formula  space group  system  functional  remark  atomic volume [Å³ per atom]
Be5Ti  P6/mmm  -  HSE06 hybrid DFT  -  9.3
Fe2CrCSn  P4/mmm, tetragonal  -1.5% uniaxial strain along [001]  HSE06 hybrid DFT  doubtful  14.0
Ba2Cu3AgO4  C2/m, monoclinic  -  r2SCAN meta-GGA  -  17.0
BaSrMo2O8  I-4m2, tetragonal  -  GGA-PBEsol  -  17.7